Simulation summary

Crystal, Symmetry, Case, Theory, Remark, Result
Nb₃N, R3̄c, -, PET-MAD-S 1.6 (machine-learned potential), -, atomic volume 15.0 Å³ per atom
AgNi₂VS₄, P4̄2m, -, HSE, without LO-TO splitting, ω_max(Γ) 451 cm⁻¹
ZnMgPtSb, F4̄3m, -, GGA-PBEsol, -, calculated band gap E_g 0.00 eV
Mg3ZnS3Se, P3m1, -, r²SCAN, -, atomic volume 22.7 Å³ per atom
CrCo3, Pm-3m, -, GGA-PBEsol, -, DOS within ~0.2 eV of E_F 1.457 states/eV per atom; avg. Fermi velocity v_F 2.060 10⁵ m/s
orthorhombic CuGeO₃, Pmma, -, r²SCAN, not the ground state, maximum local spin moment 0.687 μB
PbCd₂SeS₂, Cm, -, HSE, doubtful: it includes the strain energy of another functional's geometry, mixing energy relative to PbCd₂S₃ and PbCd₂Se₃ in the Imm2 structure 0.276 meV per atom
MgHf₂Au₃, P4/mmm, at 10 GPa, HSE, -, DOS within ~0.2 eV of E_F 0.561 states/eV per atom
RuCuGa₂, P4/mmm, -, LDA (VWN), -, DOS within ~0.2 eV of E_F 0.501 states/eV per atom
AuAg4In, Pm, -, r²SCAN, -, atomic volume 18.1 Å³ per atom
Sc₃YAl₂N₆, P3̄m1, -, r²SCAN, -, reciprocal of the direction-averaged inverse hole effective mass 0.439 m_0; Voigt–Reuss–Hill shear modulus 139.6 GPa; polycrystalline Young's modulus (Hill) 344.5 GPa; elastic stiffness coefficient c11 409.9 GPa; elastic stiffness coefficient c12 134.2 GPa
Cd₄SnS₅, Imm2, -, HSE, -, calculated smallest valence-to-conduction band gap at the same k-point 2.163 eV
SrPdRuGe₂, I4̄m2, -, r²SCAN, -, "bulk resistivity × MFP, c direction 17.43 10⁻¹⁶ Ω m²"
K₃In₂Br₅, I4/mmm, -, DFT-LDA, -, reciprocal of the direction-averaged inverse hole effective mass 0.307 m_0
Ba₃Sc₂O₆, I4/mmm, -, r²SCAN, -, calculated band gap E_g 2.41 eV
Nb₅Ni, Cmmm, +2% biaxial strain in the (001) plane, WC, -, DOS within ~0.2 eV of E_F 1.067 states/eV per atom
Na₂BaSnCl₆, R3, -, PET-OMAD-S (machine-learned potential), without LO-TO splitting, ω_max(Γ) 209 cm⁻¹
LiGaCl₄, I4̄, -, MACE-MPA-0 (machine-learned potential), -, atomic volume 30.4 Å³ per atom
La2Rh3Ni, R-3m, -, GGA-PBEsol, -, elastic stiffness coefficient c33 229.3 GPa; elastic stiffness coefficient c44 35.16 GPa; free-carrier plasma energy averaged over all directions 3.336 eV; in-plane Drude plasma frequency 3.395 eV; c-axis unscreened plasma energy 3.214 eV; ρ_0λ averaged over transport directions 17.41 10⁻¹⁶ Ω m²
ZnSbI, Cmcm, -, revM11, -, calculated smallest valence-to-conduction band gap at the same k-point 6.059 eV
CdSiF₆, R3̄, +1% biaxial strain in the (10-10) plane, r²SCAN, without LO-TO splitting, ω_max(Γ) 709 cm⁻¹
TaNb₃W₂C₃, P3m1, -, r2SCAN+rVV10+SOC, -, atomic volume 13.4 Å³ per atom
Cu3AgGe2S4Te2, P1, -, GGA-PBEsol, -, transverse wave speed c_T in a polycrystalline solid 2.222 km/s; Debye characteristic temperature from elastic data 267.9 K
InSnCu₄, F4̄3m, -, r²SCAN, doubtful, ρ_calc 8.989 g/cm³; mean distance to the closest neighbouring atom 2.658 Å
CaLa₂SnN, P4/mmm, -, revTPSS, -, DOS within ~0.2 eV of E_F 0.456 states/eV per atom
PbSe, I4/mmm, -, DFT-LDA, -, maximum zone-centre vibrational frequency of the computational cell 135.9 cm⁻¹
wurtzite BP, P6₃mc, +2.25% biaxial strain in the (11-20) plane, GFN1-xTB (tight binding), -, E_strain 14.94 meV per atom; average of the two in-plane principal stresses (tension taken as positive) 8.540 GPa
Be3ZnSeTe3, Pm, +1% biaxial strain in the (100) plane, GFN1-xTB (tight binding), -, E_strain 2.355 meV per atom; average of the two in-plane principal stresses (tension taken as positive) 1.686 GPa
Ta₅Al, Cmmm, -, EAM (force field), doubtful: it relaxed to a cell whose proportions differ from the given one's by over 8%, atomic volume 18.2 Å³ per atom
Sn₅PbS₂Se₄, C2/m, -, r²SCAN, -, calculated band gap E_g 0.00 eV
Hg₄S₂SeTe, I4̄2m, -, GGA-PBEsol, -, softest optical mode frequency at q = 0 (negative if unstable) 19.86 cm⁻¹; isotropic average of the lattice thermal conductivity tensor at 300 K 0.517 W m-1 K-1; lattice thermal conductivity κ_L along c at 300 K 0.419 W m-1 K-1; average lattice thermal conductivity of the isotopically pure crystal at 300 K 0.517 W m-1 K-1
BeCd₄S₅, I4̄, at 2 GPa, HISS+SOC, -, calculated smallest valence-to-conduction band gap at the same k-point 3.139 eV